Calculated properties

cubic IrPtSi [F-43m, #216]; vdW-DF (remark: doubtful: it includes the strain energy of another functional's geometry); E_form: -0.5 eV/atom